{"formula": "Ba2Cu(BO3)2", "sg": "C2/m, no. 12", "case": "T = 300 K", "xc": "r2SCAN meta-GGA", "phonon frequency below which 50% of the heat is carried [1/cm]": 57, "phonon frequency below which 90% of the heat is carried [1/cm]": 198}
{"formula": "BaSr2Te3", "sg": "P-3m1, no. 164", "case": "T = 300 K", "xc": "r2SCAN+rVV10", "phonon frequency below which 50% of the heat is carried [1/cm]": 55, "phonon frequency below which 90% of the heat is carried [1/cm]": 90}
{"formula": "ordered Ge0.5Si0.5O2", "sg": "P3_121, no. 152", "case": "T = 600 K", "xc": "r2SCAN meta-GGA", "phonon frequency below which 50% of the heat is carried [1/cm]": 57, "phonon frequency below which 90% of the heat is carried [1/cm]": 173}
{"formula": "Sr2SiTe2S2", "sg": "P2_1/m, no. 11", "case": "T = 600 K", "xc": "r2SCAN+rVV10", "phonon frequency below which 50% of the heat is carried [1/cm]": 31, "phonon frequency below which 90% of the heat is carried [1/cm]": 137}
{"formula": "Ni4GeSi3", "sg": "P21/m", "case": "at 600 K", "xc": "r2SCAN meta-GGA", "phonon frequency below which 50% of the heat is carried [1/cm]": 73, "phonon frequency below which 90% of the heat is carried [1/cm]": 152}
{"formula": "Rb2YPuO6", "sg": "Fm-3m, no. 225", "case": "T = 600 K", "xc": "r2SCAN meta-GGA", "phonon frequency below which 50% of the heat is carried [1/cm]": 74, "phonon frequency below which 90% of the heat is carried [1/cm]": 311}
{"formula": "GeP2", "sg": "Pbam", "case": "at 600 K", "xc": "r2SCAN+rVV10", "phonon frequency below which 50% of the heat is carried [1/cm]": 81, "phonon frequency below which 90% of the heat is carried [1/cm]": 168}
{"formula": "AgCuAl2S4", "sg": "I-42m, no. 121", "case": "T = 300 K", "xc": "r2SCAN meta-GGA", "phonon frequency below which 50% of the heat is carried [1/cm]": 60, "phonon frequency below which 90% of the heat is carried [1/cm]": 205}
{"formula": "Sr5Mn5O13", "sg": "P4/m, no. 83", "case": "T = 600 K", "xc": "r2SCAN+U", "phonon frequency below which 50% of the heat is carried [1/cm]": 69, "phonon frequency below which 90% of the heat is carried [1/cm]": 305}
{"formula": "half-Heusler HfCoAs", "case": "T = 600 K", "xc": "r2SCAN meta-GGA", "phonon frequency below which 50% of the heat is carried [1/cm]": 74, "phonon frequency below which 90% of the heat is carried [1/cm]": 192}
{"formula": "GeSi2Se6", "sg": "C2/c, no. 15", "case": "T = 300 K", "xc": "r2SCAN+rVV10", "phonon frequency below which 50% of the heat is carried [1/cm]": 31, "phonon frequency below which 90% of the heat is carried [1/cm]": 105}
{"formula": "ordered GaSe0.5S0.5", "sg": "P-3m1, no. 164", "case": "T = 300 K", "xc": "r2SCAN+rVV10", "phonon frequency below which 50% of the heat is carried [1/cm]": 59, "phonon frequency below which 90% of the heat is carried [1/cm]": 118}